{"compound": "TiNb4C4", "space_group": "I4/m", "method": "r²SCAN", "shortest Nb–C bond length [Å]": 2.08, "shortest Ti–C bond length [Å]": 2.18}